* Sn7Ge9 in Cm, neutral missing Ge atom (v_Ge) (site 3 of 9), Sn-rich limit, 48-atom supercell: r2SCAN (remark: doubtful: a label or description may not fit the structure that was computed) ΔE_f 0.61 eV
* MgHf2Ni4Al (10-10) in P-3m1, 3.6 Å slab: PBEsol surface energy per unit area 2.60 J m⁻²
* Sr2HfTiO6 in I4/m: r2SCAN (remark: doubtful) electron effective mass m* 0.80 m0
* BaInAuGe2 in I4mm, Bi-on-Ge substitution (Bi_Ge), 1 out of 10: rev-vdW-DF2 (remark: doubtful: it includes the strain energy of another functional's geometry) ΔE_sub 0.19 eV